Calculated properties

Hf(NH)Br on Hf/N-terminated HfN(100) | rev-vdW-DF2 (remark: the program warned about an electronic state) | minimum adsorbate–surface Hf–N distance: 2.07 angstrom | shortest bond between an Hf atom of the adsorbate and an Hf atom of the surface: 3.05 angstrom | minimum adsorbate–surface Br–Hf distance: 2.87 angstrom | minimum adsorbate–surface N–Hf distance: 2.13 angstrom | internal Hf-Br bond length of the adsorbate: 2.67 angstrom | internal Hf-N bond length of the adsorbate: 1.98 angstrom